r2SCAN+rVV10 predicts that UCeLiSe₄ (Imma, #74) has a nearest-neighbour bond length d(Li–Se) of 2.64 angstrom, a nearest-neighbour bond length d(U–Se) of 2.82 angstrom and a nearest-neighbour bond length d(Ce–Se) of 2.96 angstrom.